Simulation summary

When the aqueous cleavage of the Si-O bond of Si(OSi(OH)3)(OH)2-OSi(OH)3 (a cluster model of SiO2) by HF2⁻ (plus 3 explicit H2O, etchant conc. 1 M, proceeding associatively) is calculated with r²SCAN-D4/SMD//B3LYP-D4 (remark: this method missed its lab check), the ΔG(INT1, adduct) at 25 °C relative to separated reactants is 6.6 kJ mol⁻¹.
We ran ωB97M-V/SMD//B3LYP-D4 on the aqueous cleavage of the Sn-O bond of Sn(OH)3-OSn(OH)3 (a cluster model of SnO2) by HF2⁻ (no further explicit waters, etchant at 1 mol/L, a path on which the metal first binds the new group) (remark: this method missed its lab check; includes the metal's uptake of water; the metal may hold too few waters; with so few waters the separated reactants lie too high, so the etchant seems too reactive; forms with a further bridge, which can be much lower, were left out) and found that its G(first intermediate) − G(separated reactants) at 25 °C (intermediate with the bond intact and a new non-water group on the metal) is -60.5 kJ mol⁻¹, its relative free energy of TS2 at 25 °C (Sn-F bond formation, separated reactants taken as zero) is -26.2 kJ mol⁻¹, its ΔG(IM2) relative to isolated reactants (bond unbroken, new metal-bound group other than H₂O, T = 25 °C) is -96.7 kJ mol⁻¹ and its ΔG‡ for H transfer via TS3 measured from the separated reactants at 25 °C is -44.0 kJ mol⁻¹.